Simulation summary

- Na/F co-doped SrHfO3 perovskite (1 Na replacing Sr and 1 F replacing O per 8 f.u.), min-energy config. found, stress = 0, SG Pm, axes a_pc ≤ b_pc ≤ c_pc: r2SCAN+rVV10 (remark: not checked against measurements; includes local shifts around the defects) site-averaged Hf polar displacement δ_a 0.018 angstrom, average b-axis polar displacement of hafnium atoms 0.000 angstrom, mean Hf polar displacement along the c axis 0.009 angstrom, ionic polarization calculated from formal charges 1.9 μC/cm²